DFT results

BaPd2P2 in P4/mmm by isotropic Eliashberg theory in PBEsol -> superconducting temperature by isotropic Eliashberg theory 0.1 K
SrGeH in Cmcm by isotropic Eliashberg theory in PBEsol -> superconducting temperature by isotropic Eliashberg theory 0.8 K
LiGa2Ge2 in P3m1, #156 by isotropic Eliashberg theory in PBEsol -> superconducting temperature by isotropic Eliashberg theory 1.0 K
RaAg2Tl in Pmma by isotropic Eliashberg theory in PBEsol -> superconducting temperature by isotropic Eliashberg theory 0.5 K
Y2Zr2TcH6 in I4/mmm by isotropic Eliashberg theory in r2SCAN -> superconducting temperature by isotropic Eliashberg theory 0.0 K
LiScIrGe in F-43m by isotropic Eliashberg theory in PBEsol -> superconducting temperature by isotropic Eliashberg theory 2.4 K
Ba5Al5Pb in P-6m2, #187 by isotropic Eliashberg theory in PBEsol -> superconducting temperature by isotropic Eliashberg theory 0.1 K
RhPb2 in I4/mcm by isotropic Eliashberg theory in PBEsol -> superconducting temperature by isotropic Eliashberg theory 0.8 K [measured: superconducting temperature 2.66 K (C16)]